Mg3Pd3Au2 (space group Pbam), (001) surface by r2SCAN meta-GGA => specific surface energy 1.28 J/m^2